{"compound": "Ni2PdB", "space_group": "Cmcm", "method": "MACE-MPA-0 (machine-learned potential)", "lowest optical phonon at the zone centre (negative if imaginary) [cm⁻¹]": 116.8}
{"compound": "C5H4Br2OS2", "space_group": "C2/c", "system": "under an applied pressure of 3 GPa", "method": "r²SCAN+D3(BJ)", "lowest optical phonon at the zone centre (negative if imaginary) [cm⁻¹]": 53.60}